rock-salt PbSe (Fm-3m), interstitial Li | DD-RSH-CAM (remark: a lower state may be missing; this method missed its lab check) | maximum stable charge state 1 e | q_min (lowest stable charge state) 0.00 e
PbZrO3 (Pbam), interstitial Au | r2SCAN with HSE06 band edges (remark: a lower state may be missing; a further charge may be stable; the carriers may be the host's own) | maximum stable charge state 3 e | q_min (lowest stable charge state) -1 e
ordered ZnSe₀.₂₅S₀.₇₅ (No. 215), Ni interstitial, alloy with an ordered atomic arrangement | HSE06 hybrid DFT (remark: a lower state may be missing; this method missed its lab check) | maximum stable charge state 2 e | q_min (lowest stable charge state) 0.00 e
Ge4Se3S (P-1), interstitial Mn, an ordered alloy | HSE06 hybrid DFT (remark: a lower state may be missing; a further charge may be stable; this method missed its lab check) | maximum stable charge state 2 e | q_min (lowest stable charge state) 0.00 e
ordered Mg₀.₁₂₅Zn₀.₈₇₅Se (No. 216), Au-on-Zn substitution, alloy with ordered site occupancy, 4b crystallographic site with 4 adjacent selenium atoms, 2.47 Å away on average | HSE06 hybrid DFT (remark: a charge may not be stable) | maximum stable charge state 1 e | q_min (lowest stable charge state) -1 e
stibnite diantimony trisulfide (No. 62), C-on-S substitution, Wyckoff 4c, CN = 3 (Sb), d_avg = 2.72 Å | DD-RSH-CAM (remark: a further charge may be stable) | maximum stable charge state 6 e | q_min (lowest stable charge state) -2 e
ferroelectric lithium metatantalate, Au-on-Ta substitution | HSE06 hybrid DFT (remark: the carriers may be the host's own; a charge may not be stable) | maximum stable charge state 4 e
wurtzite cadmium(II) selenide (No. 186), Pt interstitial | r2SCAN+rVV10 with HSE06 band edges (remark: a lower state may be missing; a further charge may be stable; a charge may not be stable) | maximum stable charge state 2 e